DFT results

ZnIrHfMg in F4̄3m, no. 216 was studied in SevenNet-0 (machine-learned potential), where its polycrystalline longitudinal sound velocity equals 3.578 km s⁻¹, its polycrystalline transverse sound velocity equals 1.073 km s⁻¹ and its Debye temperature from elastic constants equals 141.6 K.
Ca₆PdSb₂Au₃ in Immm, no. 71 was studied in PBEsol, where its polycrystalline longitudinal sound velocity equals 3.504 km s⁻¹, its polycrystalline transverse sound velocity equals 1.946 km s⁻¹ and its Debye temperature from elastic constants equals 223.2 K.
Ba₄O₃ in P4̄3m, no. 215 was studied in LDA, where its polycrystalline longitudinal sound velocity equals 3.227 km s⁻¹, its polycrystalline transverse sound velocity equals 1.400 km s⁻¹ and its Debye temperature from elastic constants equals 152.3 K.
AuCs₃O in Pm3̄m, no. 221 was studied in SevenNet-0 (machine-learned potential), where its polycrystalline longitudinal sound velocity equals 2.223 km s⁻¹, its polycrystalline transverse sound velocity equals 1.159 km s⁻¹ and its Debye temperature from elastic constants equals 113.0 K.
Within PET-OMAD-S (machine-learned potential), MoV₂Nb in F4̄3m, no. 216 is found to have a polycrystalline longitudinal sound velocity of 5.168 km s⁻¹, a polycrystalline transverse sound velocity of 1.916 km s⁻¹ and a Debye temperature from elastic constants of 264.5 K.
Ba2LuVO6 in Fm-3m was studied in PET-OMAD-S (machine-learned potential), where its polycrystalline longitudinal sound velocity equals 5.551 km s⁻¹, its polycrystalline transverse sound velocity equals 2.858 km s⁻¹ and its Debye temperature from elastic constants equals 399.3 K.
Within PBEsol, Nb₂Zr₂CN in P2/m, no. 10 is found to have a polycrystalline longitudinal sound velocity of 6.567 km s⁻¹, a polycrystalline transverse sound velocity of 3.567 km s⁻¹ and a Debye temperature from elastic constants of 482.5 K.
HgCd₅S₄Se₂ in C2, no. 5 was studied in rVV10, where its polycrystalline longitudinal sound velocity equals 3.101 km s⁻¹, its polycrystalline transverse sound velocity equals 1.704 km s⁻¹ and its Debye temperature from elastic constants equals 195.6 K.
HgMg₂Ge in Fm3̄m, no. 225 was studied in vdW-DF2, where its polycrystalline longitudinal sound velocity equals 3.160 km s⁻¹, its polycrystalline transverse sound velocity equals 1.537 km s⁻¹ and its Debye temperature from elastic constants equals 182.8 K.
Within PBEsol, Ba2AlSi3 in Imm2 is found to have a polycrystalline longitudinal sound velocity of 4.743 km s⁻¹, a polycrystalline transverse sound velocity of 2.826 km s⁻¹ and a Debye temperature from elastic constants of 317.9 K.
Ca6SeTe2S3 in C2 was studied in PBEsol, where its polycrystalline longitudinal sound velocity equals 5.128 km s⁻¹, its polycrystalline transverse sound velocity equals 3.031 km s⁻¹ and its Debye temperature from elastic constants equals 338.6 K.
Within PET-MAD-S 1.6 (machine-learned potential), PbRhHfLi in F4̄3m, no. 216 is found to have a polycrystalline longitudinal sound velocity of 3.796 km s⁻¹, a polycrystalline transverse sound velocity of 1.834 km s⁻¹ and a Debye temperature from elastic constants of 237.7 K.
Within PBEsol, zinc-blende AlN is found to have a polycrystalline longitudinal sound velocity of 10.56 km s⁻¹, a polycrystalline transverse sound velocity of 6.072 km s⁻¹ and a Debye temperature from elastic constants of 917.2 K. As measured, AlN (P63mc) has a longitudinal speed of sound of 10.72 km/s (ceramic, hot pressed, 2 um grains, 1% voids) and a Debye temperature of 1150 K (298 K). As measured, AlN (wurtzite, P63mc) has a transverse speed of sound of 6333 m/s.
Within r²SCAN, ordered BaMg₀.₅Cd₀.₅ZnAu₂ in C222, no. 21 is found to have a polycrystalline longitudinal sound velocity of 2.929 km s⁻¹, a polycrystalline transverse sound velocity of 1.330 km s⁻¹ and a Debye temperature from elastic constants of 154.5 K.
Within HSEsol, InAgZr in F4̄3m, no. 216 is found to have a polycrystalline longitudinal sound velocity of 4.689 km s⁻¹, a polycrystalline transverse sound velocity of 2.505 km s⁻¹ and a Debye temperature from elastic constants of 297.9 K.
Al₂In₂ScZr₃ in I4mm, no. 107 was studied in PBEsol, where its polycrystalline longitudinal sound velocity equals 5.239 km s⁻¹, its polycrystalline transverse sound velocity equals 2.943 km s⁻¹ and its Debye temperature from elastic constants equals 359.2 K.
Within PET-OMAD-S (machine-learned potential), GaAgMgCa in F4̄3m, no. 216 is found to have a polycrystalline longitudinal sound velocity of 3.864 km s⁻¹, a polycrystalline transverse sound velocity of 1.958 km s⁻¹ and a Debye temperature from elastic constants of 238.1 K.
VTiGe in Pmmn, no. 59 was studied in PBEsol, where its polycrystalline longitudinal sound velocity equals 6.170 km s⁻¹, its polycrystalline transverse sound velocity equals 3.092 km s⁻¹ and its Debye temperature from elastic constants equals 422.2 K.
Within HSE06, Zn₃Be₃TeSe₅ in Cm, no. 8 is found to have a polycrystalline longitudinal sound velocity of 4.812 km s⁻¹, a polycrystalline transverse sound velocity of 2.716 km s⁻¹ and a Debye temperature from elastic constants of 326.1 K.
AgCu₂Sr₃As₃ in R32, no. 155 was studied in HSE06, where its polycrystalline longitudinal sound velocity equals 4.341 km s⁻¹, its polycrystalline transverse sound velocity equals 2.554 km s⁻¹ and its Debye temperature from elastic constants equals 293.5 K.
GaNi₄Ti in Cmmm, no. 65 was studied in PBEsol, where its polycrystalline longitudinal sound velocity equals 6.196 km s⁻¹, its polycrystalline transverse sound velocity equals 3.287 km s⁻¹ and its Debye temperature from elastic constants equals 473.8 K.
MoVZr₂ in Fm3̄m, no. 225 was studied in MACE-MPA-0 (machine-learned potential) (remark: not the ground state), where its polycrystalline longitudinal sound velocity equals 4.598 km s⁻¹, its polycrystalline transverse sound velocity equals 1.740 km s⁻¹ and its Debye temperature from elastic constants equals 221.6 K.
Cd₂ZnNi₂Pd in I4mm, no. 107 was studied in PBEsol, where its polycrystalline longitudinal sound velocity equals 4.490 km s⁻¹, its polycrystalline transverse sound velocity equals 2.056 km s⁻¹ and its Debye temperature from elastic constants equals 285.1 K.
WTa₅Ti₂ in C2, no. 5 was studied in r²SCAN, where its polycrystalline longitudinal sound velocity equals 4.378 km s⁻¹, its polycrystalline transverse sound velocity equals 2.112 km s⁻¹ and its Debye temperature from elastic constants equals 272.5 K.